DFT (PBEsol) predicts that a two-dimensional crystal of MnP2GeTe6 has a calculated energy gap of 0.00 eV.